crystal	space group	case	method	remark	result
otherwise unpassivated In<sub>0.5</sub>Ga<sub>0.5</sub>As(110) surface	-	reaction CH3* + H* → CH4(g) (recombinative desorption) at two bonded surface atoms (Ga-CH3 and As-H), cell cross-section 1.46 nm² parallel to the surface	HSE06-D3(BJ)//r2SCAN+rVV10	r2SCAN+rVV10 missed its lab check on barriers; a higher saddle may lie on the way; one random arrangement of the alloy	energy barrier 1.57 eV; E<sub>a</sub>,rev (from adsorbed products) 1.96 eV
the gas-phase dissociative ionization e⁻ + SnMe3(OMe) → SnMe2(OMe)⁺ + CH3 + 2 e⁻	-	-	ωB97M-V//ωB97X-D3(BJ)	not checked against measurements	thermochemical reaction threshold ΔE(0 K) 9.46 eV
threefold-coordinated Ge atom bonded to two Ge and one O, close to the GeO<sub>2</sub>/Ge(001) interface	-	depth in Ge = 0.8 Å, relative to interface 1	HSE06	one site in one model; this method failed its lab check on Si and SiC	ε(0/-1) − E<sub>VBM</sub>, Ge 0.25 eV
wurtzite zinc oxide	P6<sub>3</sub>mc	C<sub>i</sub>	HSE06	a lower state may be missing; a further charge may be stable; this method missed its lab check	maximum stable charge state 4 e; lowest value of q among the stable charge states 0.00 e
Mo(110)-(2×1)-O surface (0.5 ML, threefold hollow sites)	-	reaction SiMe3(NMe2) → SiMe3* + NMe2* (dissociative adsorption), cell cross-section 1.12 nm² parallel to the surface	r2SCAN+rVV10	not checked against measurements	reactant adsorption energy (negative if bound) -0.87 eV; energy of the product relative to the separated reactants -1.70 eV; reaction energy at the most stable site found, from separated reactants to product -2.10 eV
methylated amorphous SiO2 (a model of SiOCH), with 2.8 Si-CH3 and 1.4 OH per nm²	-	1,3-diisopropylimidazol-2-ylidene adsorbed, 1.45 nm² cell	transition-state theory on r2SCAN+rVV10	not checked against measurements; one patch of a glass that a learned potential made; the slab may have a lower form	Arrhenius E<sub>a</sub> for molecular desorption at 250 °C 0.80 eV; log10(A<sub>des</sub> / s⁻¹) for molecular desorption at 250 °C 18.6; log10 of the rate coefficient for molecular desorption in s⁻¹ at 150 °C 9.1; log10 of the rate coefficient for molecular desorption in s⁻¹ at 250 °C 10.9; log10 of the rate coefficient for molecular desorption in s⁻¹ at 350 °C 12.1; log10 of the rate coefficient for molecular desorption in s⁻¹ at 450 °C 13.0
Al at the (11-22)[1-100] symmetric tilt grain boundary in hcp Ru	-	substituted for Ru, areal solute concentration 1.06 atoms/nm²	LAK + Landauer transport	the same calculation in r2SCAN missed its lab check on pure metals' clean boundaries; may not be converged	solute contribution to the specific grain boundary resistance 0.094 fΩ m²; RA 0.488 fΩ m²; average reflection probability R 45.1 %; conductance per area from the Landauer formula 0.9250 ×10¹⁵ S/m²
the reactant complex of the gas-phase ligand exchange NiCp2 + AlH3 → NiHCp + AlH2Cp	-	triplet	r2SCAN-D4//ωB97X-D3(BJ)	not checked against measurements	ΔH_298 with respect to the isolated reactants -19.1 kJ mol⁻¹
ZrO<sub>2</sub> (polar orthorhombic, No. 29) doped with Y and W on 12.5% and 6.25% of the cation sites respectively	-	zero pressure, one Zr<sub>26</sub>Y<sub>4</sub>W<sub>2</sub>O<sub>64</sub> SQS	HSE06	-	direction-averaged clamped-strain static permittivity 26.4; static k value along the long a-axis at fixed strain 21.1; clamped static relative permittivity along b 29.6; static dielectric constant parallel to the polarization axis c at constant strain 28.5
free pair of neutral hydrogen and zirconium atoms	-	lowest-energy spin-unrestricted solution found	scalar-relativistic MP2	unlike r2SCAN's	number of unpaired electrons (n<sub>α</sub> − n<sub>β</sub>) at r = 0.35 Å 3; number of unpaired electrons (n<sub>α</sub> − n<sub>β</sub>) at r = 0.4 Å 3; number of unpaired electrons (n<sub>α</sub> − n<sub>β</sub>) at r = 0.6 Å 1; number of unpaired electrons (n<sub>α</sub> − n<sub>β</sub>) at r = 0.7 Å 1; number of unpaired electrons (n<sub>α</sub> − n<sub>β</sub>) at r = 1.2 Å 1; number of unpaired electrons (n<sub>α</sub> − n<sub>β</sub>) at r = 1.3 Å 1
pristine C54 TiSi<sub>2</sub>(001)	-	O atom (bonded to C, and to Si and Ti of the surface) of intact adsorbed acetic acid, surface coverage 0.64 nm⁻²	r2SCAN ΔSCF on r2SCAN+rVV10 geometries	not checked against measurements; the thin slab distorts; the surface is metastable, as it has a lower form	O 1s binding energy plus the adsorbate-free surface's work function minus the 1s binding energy of O bonded to C in gaseous AcOH -2.35 eV; initial-state term of ΔE<sub>B</sub>(O 1s) relative to O attached to C in AcOH gas, after adding the work function Φ of the adsorbate-free surface 1.25 eV; core-hole screening part of the O 1s CLS relative to O bonded to C in an isolated AcOH molecule, with the pre-adsorption surface work function added to the binding energy -3.60 eV
In-Ga-Zn oxide (amorphous, 1:1:4 metal atomic ratio)	-	Zn atom (bonded to 3 O; 3.77 Å from the defect) at interstitial H (charge +1; as a hydroxyl; nearest metals Zn at 2.3 Å, Zn at 2.5 Å, Zn at 2.5 Å, In at 2.6 Å and Ga at 2.7 Å)	LAK on r2SCAN geometries	such values missed their lab check; a learned potential made the glass	C_Q(⁶⁷Zn) 44.5 MHz
gaseous Ir(CO)2(NO)⁻	-	doublet, anion of: dicarbonyl(nitrosyl)iridium	ωB97X-D3(BJ)	-	iridium–carbon distance (centre to ligand) 1.866 Å; Ir–N interatomic distance 1.818 Å; angle between two Ir–C bonds 94 °; C–Ir–N angle 133 °
amorphous In-Ga-Zn oxide (In:Ga:Zn = 1:1:2)	-	Ga atom (bonded to 4 O; 3.21 Å from the defect) at an O vacancy holding one H (charge +1; as H on metal; the missing O was bonded to 1 Ga and 2 Zn; nearest metals Zn at 1.7 Å, Zn at 1.8 Å, Ga at 2.6 Å, Zn at 3.1 Å and Ga at 3.2 Å)	r2SCAN	such values missed their lab check; a learned potential made the glass	⁷¹Ga QCC (C_Q) 13.8 MHz; quadrupolar asymmetry parameter η<sub>Q</sub> 0.72
gas-phase dissociative ionization e⁻ + Hf(OMe)4(CO) → Hf(OMe)4 + CO⁺ + 2 e⁻	-	-	B2GP-PLYP-D3(BJ)//ωB97X-D3(BJ)	not checked against measurements	thermochemical reaction threshold ΔE(0 K) 14.14 eV
In-Ga-Zn oxide (amorphous, 1:3:6 metal atomic ratio)	-	Ga atom (bonded to 4 O; 2.49 Å from the defect) at an O vacancy (charge +2; the missing O was bonded to 1 Ga and 3 Zn; nearest metals Zn at 2.1 Å, Zn at 2.4 Å, Ga at 2.5 Å, Ga at 2.9 Å and Zn at 3.2 Å)	HSE06 on r2SCAN geometries	such values missed their lab check; a learned potential made the glass; the structure isn't a minimum in HSE06; includes a lasting rearrangement of the glass; the sign means little, as η is near 1	⁷¹Ga QCC (C_Q) -9.8 MHz